First-principles data

According to LAK, Ta3B4 in Immm (remark: not checked against measurements) has a spin-summed Fermi surface area of 28.4 Å⁻², a Fermi velocity averaged over the Fermi surface of 8.20 ×10⁵ m/s and an electronic density of states at the Fermi energy, N(EF) of 0.238 states/(eV atom).